Computed values

Q: What does r²SCAN give for LiIrZn2 (Fm-3m)?
A: The bulk modulus is 133 GPa.

Q: What does PBE give for fluorite-type AuGa₂?
A: The bulk modulus is 68 GPa.

Task: estimate the r²SCAN result for AlPS4 (P-42c).
Answer: bulk modulus 15 GPa

Task: estimate the PBE result for Mo₃Si₂ (P4/mbm, #127) (no spin).
Answer: bulk modulus 227 GPa

Q: What does PBE give for spinel GeN₄Si₂?
A: The bulk modulus is 262 GPa.

Q: What does r²SCAN give for WRu2Be (Fm-3m)?
A: The bulk modulus is 291 GPa.

Q: What does PBE give for Al₂Os (I4/mmm, #139)?
A: The bulk modulus is 190 GPa.

Task: estimate the r²SCAN result for AgAuLa (P6̄2m, #189).
Answer: bulk modulus 79 GPa